DFT results

* Ge vacancy near the SiO2/strained Si0.75Ge0.25(001) interface (in-plane lattice parameter of Si), 2.1 Å into Si0.75Ge0.25 from interface 1, local environment 1 Ge + 3 Si: TASK (remark: one site in one model; a metastable level in HSE06; the defect moves or rebonds away from this site; includes a wider rearrangement of the stack; a lower state of another sort isn't counted; the same calculation in HSE06 missed its lab check) thermodynamic charge transition level ε(0/-1) referenced to the Si0.75Ge0.25 valence band maximum 0.21 eV